Simulation summary

Compound & Symmetry & System & Theory & Work function [eV] \\
\hline
rhombohedral CuTi2S4 (0001) & - & terminated by a half-occupied layer of Ti, with Cu and 3 S beneath & DFT-r2SCAN & 4.32 \\
Sr2PtCuP2 & P-6m2 & (10-11) surface, ending in Cu over P & DFT-r2SCAN & 3.83 \\
Co13Ga3 & Amm2 & (111) surface, ending in Co7Ga over Co6Ga2 & DFT-r2SCAN & 4.97 \\
orthorhombic Ba3Al2Sn2 (013) & No. 71 & Ba-terminated, with Al beneath & DFT-r2SCAN & 2.03 \\
tetragonal Pt4Zn3Al (101) & No. 139 & terminated by a half-occupied layer of Zn, with Pt, Zn, Pt and Zn beneath & DFT-r2SCAN & 4.62 \\
tetragonal Zr4CN (310) & No. 109 & CN-terminated, with 2 Zr beneath & DFT-r2SCAN & 3.49 \\
NaPb3 & Pm-3m & (111) surface, ending in NaPb3 over NaPb3 & DFT-r2SCAN & 3.50 \\
hexagonal Er5NiPb3 (0001) & No. 193 & Er2Ni-terminated, with Er3Pb3 beneath & DFT-r2SCAN & 2.59 \\
FeB-type ThSi (100) & - & Th-terminated, with Si beneath & DFT-r2SCAN & 2.69 \\
La3Ga4Al2 & C2/m & (100) surface, ending in La over Ga & DFT-r2SCAN & 2.54 \\
orthorhombic Ti4Zn3Ga (010) & No. 47 & Ti2ZnGa-terminated, with Ti2Zn2 beneath & DFT-r2SCAN & 4.03 \\
B2 VFe (111) & - & V-terminated, with Fe beneath & DFT-r2SCAN & 3.63 \\
PrMgPt & P-62m & (0001) surface, ending in Pr3Pt over Mg3Pt2 & DFT-r2SCAN & 2.96 \\
Sc3MgO & Pm-3m & (110) surface, ending in 2 Sc over ScMgO & DFT-r2SCAN & 2.95 \\
orthorhombic YIrGe2 (001) & No. 71 & terminated by a half-occupied layer of Y, with 2 Ge beneath & DFT-r2SCAN & 2.74 \\
hexagonal La2Al2I (0001) & No. 194 & I-terminated, with La beneath & r2SCAN+rVV10 & 4.57 \\
CeSn3 & Pm-3m & (110) surface, ending in half a plane of Sn over CeSn & DFT-r2SCAN & 3.92 \\
monoclinic NiCr2S4 (30-1) & No. 12 & terminated by 2 S, with NiCr2 beneath & DFT-r2SCAN & 5.57 \\
trigonal Pt2Ga3 (10-10) & No. 164 & Ga-terminated, with PtGa beneath & DFT-r2SCAN & 4.18 \\
tetragonal Er2RuIn (100) & No. 123 & terminated by a half-occupied layer of Er, with RuIn beneath & DFT-r2SCAN & 2.83 \\
hexagonal Hf5NiSn3 (0001) & No. 193 & Hf2Ni-terminated, with Hf3Sn3 beneath & DFT-r2SCAN & 3.22 \\
tetragonal Ba2Ag3AlSn4 (001) & No. 115 & Ag-terminated, with 2 Sn beneath & DFT-r2SCAN & 4.02 \\
monoclinic SrCa3IrO6 (010) & No. 5 & Ca2O2-terminated, with Ca beneath & DFT-r2SCAN & 3.18 \\
TbNi4Au & F-43m & (100) surface, ending in 2 Ni over Tb & DFT-r2SCAN & 4.34 \\